Calculated properties

## 180° domain wall parallel to (101̄0) in Al₀.₅₀₀Sc₀.₅₀₀N (wurtzite, P6_3mc), inversion domain boundary of zigzag IDB* type, one randomly generated alloy arrangement with 216 sites
r2SCAN+rVV10 results
mean Al bond length inside a domain: 1.922 angstrom
mean Sc bond length inside a domain: 2.147 angstrom
mean bond distance around Al atoms at the domain wall: 1.920 angstrom
mean bond distance around Sc atoms at the domain wall: 2.142 angstrom

## rutile TiO₂ supercell (16 formula units) containing 1 oxygen vacancy and 2 Al substituting for Ti, lowest arrangement found, (110) film at 0% biaxial strain, space group Fmm2
r2SCAN+rVV10 results
remark: not checked against measurements; for one orientation of the dopants
average Al bond length: 1.901 angstrom
smallest nearest-neighbor distance around Al: 1.865 angstrom
effective CN of Al atoms: 5.9
Δr_max(Al) from the ideal site: 0.07 angstrom
average Ti bond length: 1.936 angstrom
smallest nearest-neighbor distance around Ti: 1.752 angstrom

## 180° domain wall parallel to (213̄0) in Al₀.₆₃₀Sc₀.₃₇₀N (wurtzite, P6_3mc), IDB* domain wall, kink-to-kink distance 2½ cells, step carried by the kinks already present, one random site decoration over 216 sites
r2SCAN+rVV10 results
mean Al bond length inside a domain: 1.915 angstrom
mean Sc bond length inside a domain: 2.075 angstrom
mean bond distance around Al atoms at the domain wall: 1.918 angstrom
mean bond distance around Sc atoms at the domain wall: 2.078 angstrom

## 180° domain wall parallel to (112̄0) in Al₀.₉₁₇B₀.₀₈₃N (wurtzite, P6_3mc), armchair inversion domain boundary, single random configuration of 240 sites
r2SCAN+rVV10 results
mean Al bond length inside a domain: 1.884 angstrom
mean B bond length inside a domain: 1.667 angstrom
mean bond distance around Al atoms at the domain wall: 1.878 angstrom
mean bond distance around B atoms at the domain wall: 1.659 angstrom